PBEsol gives perovskite BaTiO$_{3}$ with 4 Ba replaced by La and 4 Ti by Sc in a supercell of 8 formula units (one quasi-random cell, stress-free, space group Cc, pseudocubic axes a ≤ b ≤ c) (remark: not checked against measurements; the cell is polar, so this may be a frozen ferroelectric's response; includes local shifts around the defects) an ionic polarization from formal charges of 17.0 μC/cm².

r2SCAN+rVV10 gives perovskite SrTiO$_{3}$ with 2 Sr replaced by Ba and 2 Ti by Hf in a supercell of 8 formula units (one quasi-random cell, stress-free, space group Cc, pseudocubic axes a ≤ b ≤ c) (remark: not checked against measurements; the cell is polar, so this may be a frozen ferroelectric's response; omits the quantum motion that keeps real SrTiO3 non-polar; includes local shifts around the defects) an ionic polarization from formal charges of 17.4 μC/cm².

r2SCAN+rVV10 predicts that perovskite (SrTiO$_{3}$)_8 containing 4 substitutional Ba at Sr positions (one quasi-random cell, (110) film at -2% biaxial strain, space group Ama2, pseudocubic axes a ≤ b) (remark: not checked against measurements; for one orientation of the dopants; the cell is polar, so this may be a frozen ferroelectric's response; omits the quantum motion that keeps real SrTiO3 non-polar; includes local shifts around the defects) has an ionic polarization from formal charges of 16.5 μC/cm².

PBEsol gives rutile-structured TiO$_{2}$ with 2 aluminum substituted for titanium and 1 missing oxygen atom per 8 formula units (lowest arrangement found, (101) film clamped to the lattice of RuO2, space group P1, the ideal rutile cell's axes) (remark: not checked against measurements; the film keeps a shear from its dopants' order; undoped rutile TiO2 comes out much too soft; includes local shifts around the defects) an ionic polarization from formal charges of 12.7 μC/cm².